Q: What does DFT-r2SCAN give for rhombohedral Pb4TiIr3O14 (R-3m, #166)?
A: The ΔEf is -1.37 eV atom⁻¹.

Task: estimate the DFT-r2SCAN result for tetragonal RuW5N6 (I4/mmm, #139).
Answer: ρ 13.46 g/cc, energy relative to competing phases 133 meV per atom, atomization energy per atom 6.58 eV atom⁻¹ and DOS(EF) 0.37 per eV per atom

Task: estimate the the study of adsorption in BEEF-vdW (on RPBE's structures) result for the (112) surface of tetragonal Pd2CuAl (I4/mmm, #139).
Answer: σ_BEEF-vdW(ΔE_ads(H)) 0.11 eV

Q: What does DFT-r2SCAN give for the (20-21) surface of hexagonal FeRuP (P-62m, #189)?
A: The surface energy γ is 1.83 J m-2.